Compound & Space group & Case & Method & Remark & Result \\
\hline
Cl$_4$F$_2$K$_2$Mn & I4/mmm & - & rMS-RPBEl & - & net magnetic moment 0.3 μB/atom \\
HfMoN$_3$Nb & P312 & - & optB86b-vdW & - & formation energy -1.2 eV/atom \\
InLaSe$_2$ & R3m & - & GGA-PBEsol & - & formation energy -1.3 eV/atom \\
GeIKO$_6$ & P312 & - & PBEsol+D3(BJ) & - & lowest optical phonon at the zone centre (negative if imaginary) 118.4 cm⁻¹; mean electronic relative permittivity 3.175; long-wavelength refractive index (mean over directions) 1.782; birefringence (extraordinary less ordinary index) -0.292 \\
LiNbO2 & P63/mmc & -1% biaxial strain in the (10-10) plane & r²SCAN & without LO-TO splitting & highest zone-center phonon frequency 724 cm-1 \\
Au$_3$SiSr$_2$ & Pmm2 & - & GGA-PBEsol & - & formation energy -0.7 eV/atom \\
Ag$_3$AlAu$_3$Ga$_2$Y$_3$ & Imm2 & - & TM & - & density of states within about 0.4 eV of the Fermi level 0.373 states/eV per atom \\
HfSSe & C2/m & on the lattice of PtSSe & HSE & - & calculated smallest direct gap 1.056 eV \\